## FrTlCl2 (space group R-3m)
r2SCAN+SOC results
energy separation of the spin-split valence bands: 0.00 meV
linear-in-k valence-band spin-splitting parameter: 0.00 eV Å
conduction-band spin splitting: 0.00 meV
k-linear conduction-band spin-splitting coefficient: 0.00 eV Å

## C₁₄H₂₀CoN₈O₈ (space group P-1)
r2SCAN+rVV10 results
E above hull: 244 meV/atom
energy of cohesion: 4.68 eV atom⁻¹
ρ_calc: 1.75 g/cm^3

## CrF₆Ni (space group R-3)
r2SCAN+U results
net magnetization: 0.0 Bohr magnetons per atom

## Ni₄Pt₈Y (space group I4/mmm)
DFT (r2SCAN) results
magnetic moment on the yttrium atom: -0.03 Bohr magnetons
magnetic moment on the nickel atom: 0.96 Bohr magnetons

## Ba₆Cl₂IP₃ (space group C2/m)
r2SCAN+rVV10 results
formation enthalpy: -1.9 eV atom⁻¹

## F₄InZn (space group P1)
DFT (r2SCAN) results
calculated band gap Eg: 3.0 eV

## Li2Hg2In (space group P4/mbm)
DFT (r2SCAN) results
plasma frequency: 6.41 eV
rms band velocity at the Fermi level: 10.1 ×10⁵ m/s
electrical resistivity times electron MFP: 12.8 ×10⁻¹⁶ Ω m²

## Mg₃Sn₄Sr₂Zn (space group P-4m2)
DFT (r2SCAN) results
average Sr Bader charge: 1.39 e
average Mg Bader charge: 1.45 e
average Zn Bader charge: -0.05 e
average Sn Bader charge: -1.77 e